DFT results

Calculations on Zn2Al in I4/mmm, #139 with SevenNet-0 (machine-learned potential) (remark: doubtful: it relaxed to a cell whose proportions differ from the given one's by over 8%) yield a lowest optical phonon at the zone centre (negative if imaginary) of 101.0 cm⁻¹.
With HSE06+D3(BJ), we obtain for TaMo2S5Se in P3m1, #156 a volume of 17 Å³/atom.
With PET-OMAD-S (machine-learned potential), we obtain for BeCd3S2Se2 in R3m an elastic constant C44 of 16.45 GPa, a Poisson's ratio (Hill average) of 0.358, a longitudinal speed of sound in a polycrystal of 4.107 km/s, a transverse speed of sound in a polycrystal of 1.933 km/s and an elastic Debye temperature of 226.1 K.
With LDA, we obtain for LiScTe2 in P-3m1, #164 (remark: without LO-TO splitting) a top optical phonon of 322 cm-1.